Formula & Symmetry & Case & Functional & a$_{iso}$(¹⁴N) [MHz] & Axial part b of the ¹⁴N hyperfine interaction (A∥ = a$_{iso}$ + 2b) [MHz] & ¹⁴N nuclear quadrupole coupling constant [MHz] & N↑ − N↓ in the atom's Voronoi cell [electrons] \\
\hline
wurtzite aluminium nitride & P6$_3$mc & Ca-Sc pair (CaAl–ScAl), charge 0, spin 1/2, about C1 symmetry, nucleus: N with 4 Al at 1.85 to 1.90 Å, 2.78 Å from the atom with the most spin & DD-PBE0 on HSE06 geometries & 4.10 & 3.74 & -0.12 & 0.065 \\